Simulation summary

| Crystal | Space group | Case | Functional | Remark | Result |
|---|---|---|---|---|---|
| bixbyite In2O3 | Ia-3 | Mo incorporated on the In sublattice (MoIn), Wyckoff position 24d, coordinated by 6 O at an average distance of 2.19 Å | r2SCAN | - | molybdenum Bader net charge at a total defect charge of +3 2.85 e; molybdenum Bader net charge at a total defect charge of +2 2.59 e; molybdenum Bader net charge at a total defect charge of +1 2.28 e |
| HfO2 | Pca21 | Mo on Hf's site | r2SCAN | - | molybdenum Bader net charge at a total defect charge of -4 0.85 e |
| zinc-blende AlAs | F-43m | interstitial Mo atom (Mo_i) | r2SCAN | - | molybdenum Bader net charge at a total defect charge of +2 0.23 e; molybdenum Bader net charge at a total defect charge of +1 -0.12 e; molybdenum Bader net charge at a total defect charge of 0 -0.47 e |
| 3C-SiC | F-43m | interstitial Mo atom (Mo_i) | r2SCAN | this charge state isn't settled | molybdenum Bader net charge at a total defect charge of +2 0.26 e |